First-principles data

At the a collision-limit estimate on ωB97M-V//PBE0-D3(BJ) level, the gas-phase reaction InMe2(OSiH3) → InMe(OSiH3) + Me (remark: not checked against measurements) shows a log10 of the upper limit to the high-pressure-limit rate constant (s⁻¹) at 200 °C of -11.3, a log10 of the upper limit to the high-pressure-limit rate constant (s⁻¹) at 300 °C of -6.2 and a log10 of the upper limit to the high-pressure-limit rate constant (s⁻¹) at 400 °C of -2.6.
At the transition-state theory on r²SCAN+rVV10 level, (cyclopentadienyl)tris(dimethylamido)hafnium adsorbed on a full inhibitor layer of hexafluoroacetylacetone (enol) (bound by Hhfac → C5HO2F6* + ½ H2; 2.5 per nm²), less one molecule per cell, on clean (0001) surface of ruthenium (10 Pa gas pressure, 1.57 nm² cell) (remark: not checked against measurements; with estimated vibrations) shows a log10 of the equilibrium fractional coverage by the intact molecule at 250 °C, ignoring reactions of 0.0.